Task: estimate the transition-state theory on r2SCAN+rVV10 (no better than guessing on published processes) result for the initial uptake of HfCl4 after the inhibitor pyrrole (100 Pa; a full layer wherever it stays) on W(110) (bare) against a-Si3N4 terminated by NH2 at 4.3 per nm² and NH at 4.3 per nm² (under 10 Pa of precursor) (remark: this method missed its lab check on sticking probabilities; first steps on ideal surfaces, not a film's selectivity; one patch of a glass that a learned potential made; the slab has a lower form; this approach missed its lab check on selectivity; uptake on Si3N4 is rough; uptake on W(110) may be too low).
Answer: log10 of the ratio of the uptake rate on W(110) to that on Si3N4 at 150 °C -10.0, log10 of the ratio of the uptake rate on W(110) to that on Si3N4 at 250 °C -9.1 and log10 of the ratio of the uptake rate on W(110) to that on Si3N4 at 350 °C -8.5